{"compound": "Al1 Sc1 Se3", "space_group": "P3m1", "system": "Pb-on-Al substitution (PbAl), on 1 of 7 sublattice sites", "method": "r2SCAN+D3(BJ)", "substitution energy [eV]": 2.24}
{"compound": "Hf3 S5 Se1", "space_group": "Cm", "system": "freestanding sheet, 2 ML", "method": "SevenNet-0+D3(BJ) (machine-learned potential)", "cleavage energy [J/m2]": 0.44}
{"compound": "C2 Ga1 V1", "space_group": "P6_3mc", "system": "(10-10) surface plane, 8.6 Å thin film", "method": "GGA-PBE", "ionization energy [eV]": 3.83}
{"compound": "Te5Se", "space_group": "C2", "system": "(100) surface, 17.6 Å film", "method": "LDA", "electron affinity [eV]": 4.75}
{"compound": "Al1 Ga1 Sb2", "space_group": "P3m1", "system": "(11-20) surface plane, 8.8 Å thin film", "method": "GGA-PBE", "electron affinity [eV]": 3.94}
{"compound": "K1 Mg1 P1", "space_group": "Cmme", "system": "Ca-on-K substitution (CaK), (110) biaxial strain ε∥ = -4.5% (ordered-cell indexing), 1 of 8 sublattice sites", "method": "GGA-PBEsol", "lattice constant a [Å]": 5.970, "lattice constant b [Å]": 6.346, "lattice constant c [Å]": 7.185, "mean distance from the doped site to its 14 nearest neighbours [Å]": 3.421, "change in volume per atom [%]": -0.605}
{"compound": "Co1 Te4 V1", "space_group": "P-6m2", "system": "W-on-vanadium substitution (W_V), on 1 of 4 sublattice sites", "method": "rev-vdW-DF2", "lattice constant a [Å]": 3.600, "lattice constant c [Å]": 12.89, "mean distance from the doped site to its 6 nearest neighbours [Å]": 2.730, "change in volume per atom [%]": -0.339}
{"compound": "Mg1 O4 Pb3", "space_group": "P4mm", "system": "Tl-on-Pb substitution (TlPb) (site 3 of 3), on 1 of 12 sublattice sites", "method": "PBEsol0", "calculated gap between filled and empty levels [eV]": 0.000}
{"compound": "Mg1 O5 Si1 Zn2", "space_group": "P4/nmm", "method": "rigid-ion Morse (force field)", "volume [Å³/atom]": 10.5}
{"compound": "PdF2-type magnesium difluoride", "method": "HSE06@PBE", "calculated smallest direct gap [eV]": 9.379, "experiment": "MgF2 (P42/mnm): optical gap = 11.8 eV (single crystal)"}
{"compound": "BiSb3S2Te4", "space_group": "Cm", "system": "(010) surface, 4.2 Å film", "method": "LDA", "ionization energy [eV]": 4.89}
{"compound": "Ge2 N4 Si1", "space_group": "I-42d", "method": "GGA-PBEsol", "energy of mixing from Ge3N4 and Si3N4 in the I-43d structure [meV/atom]": -4.238}
{"compound": "Al1 Bi1 In1 P1", "space_group": "Pmm2", "method": "r2SCAN+D3(BJ)", "calculated band gap [eV]": 0.00}
{"compound": "HfS3", "space_group": "P21/m", "method": "LDA", "volume [Å³/atom]": 19.0}
{"compound": "thallous chloride", "space_group": "Fm-3m", "system": "(0 0 1) surface plane, 9.8 Å thin film", "method": "PBE0@PBE", "calculated band gap [eV]": 4.51, "experiment": "bulk TlCl (cubic, Pm-3m): band gap = 3.2 eV"}
{"compound": "Mg1 O2 Zn1", "space_group": "Pmn2_1", "system": "(1 0 0) surface plane, 8.3 Å thin film", "method": "PBE+D3", "ionization energy [eV]": 5.84}
{"compound": "Ca3NSb", "space_group": "Pm-3m", "system": "Se substituting for Sb, 1 in 7", "method": "GGA-PBEsol", "substitution energy [eV]": -0.19}
{"compound": "C4 Hf1 Nb1 Ta2", "space_group": "C2/m", "system": "(0 1 0) surface plane, 6.3 Å thin film", "method": "r²SCAN", "work function [eV]": 3.91}
{"compound": "monoclinic GaAlO3", "system": "N-on-O substitution (NO) (next to 3 Al and 1 Ga), 5.56% N substitution", "method": "GGA-PBE", "lattice constant a [Å]": 12.25, "lattice constant b [Å]": 2.999, "lattice constant c [Å]": 5.793, "mean distance from the doped site to its 4 nearest neighbours [Å]": 2.010, "change in volume per atom [%]": 0.886}
{"compound": "lead(II) selenite", "space_group": "P2_1/m", "method": "LDA", "calculated band gap [eV]": 2.60, "experiment": "band gap = 3.17 eV"}
{"compound": "chromium(III) iodide", "system": "freestanding sheet", "method": "vdW-DF2", "electron affinity [eV]": 4.37}
{"compound": "Br1 P1 Zn2", "system": "freestanding sheet", "method": "rev-vdW-DF2", "remark": "doubtful", "electron affinity [eV]": 4.13}
{"compound": "B20 rhodium monosilicide", "space_group": "P2_13", "system": "(0 0 1) surface plane, 7.1 Å thin film", "method": "GGA-PBE", "surface energy [J/m2]": 1.36}
{"compound": "ZrSnS4", "space_group": "P2/m", "method": "PBE+D3(BJ)", "lowest optical phonon at the zone centre (negative if imaginary) [cm⁻¹]": 38.99}